triclinic TiZrS₄Br₃Cl (space group P1) | r2SCAN (remark: doubtful: it includes the strain energy of another functional's geometry) | energy of mixing from Zr2S4Br3Cl and Ti2S4Br3Cl in the P1 structure: 4.298 meV/atom